{"formula": "PbO", "case": "sheet, +1% uniaxial strain along a shortest lattice vector", "xc": "DFT (PBEsol)", "mean distance to the nearest neighbour [Å]": 2.313, "height between the outermost atoms [Å]": 2.397, "shortest distance from Pb to its first shell of neighbours [Å]": 2.313, "longest distance from Pb to its first shell of neighbours [Å]": 2.324, "transverse strain in the plane [%]": -1.016}